First-principles data

A15 Mo₃Pt (No. 223), As_Pt, 25% As substitution by r2SCAN -> density of states within about 0.4 eV of the Fermi level 0.764 states/eV per atom
CuInSTe(010) surface (No. 9), slab thickness = 12.4 Å by HSE06 -> ionization energy 5.52 eV
Ti₂CoCuAl₄ (No. 166) by r2SCAN -> density of states within about 0.4 eV of the Fermi level 0.755 states/eV per atom
Ti₁₀B₃C₃Si₄ (No. 10) by PET-MAD-S 1.6 (machine-learned potential) -> transverse speed of sound in a polycrystal 5.063 km/s, elastic Debye temperature 710.7 K
strontium oxyorthosilicate (No. 130), Ga_Si, 1 of 4 replaced by LC-ωPBE (remark: doubtful: the cell isn't fully relaxed) -> computed widest gap near the Fermi level 6.736 eV, computed gap between filled and empty levels 0.000 eV, net spin moment of the cell 1 μB, largest spin moment on one atom 0.450 μB
aluminium tetraoxycarbide (No. 36), Br_C, 1 of 6 replaced by r2SCAN -> computed widest gap near the Fermi level 1.943 eV, computed gap between filled and empty levels 1.455 eV
Cu₂PS₄ (No. 121) by MACE-MPA-0 (machine-learned potential) -> volume 19.6 Å³ per atom
Co₄Ni (No. 71) by PBEsol -> density of states within about 0.2 eV of the Fermi level 1.095 states/eV per atom, spin polarisation near the Fermi level -72.20 %, largest spin moment on one atom 1.683 μB